Simulation summary

[hybrid DFT (HSE06)] Ni3Ag3Sn2 (R-3m), (11-20) surface, 8.7 Å film: calculated bandgap = 0.00 eV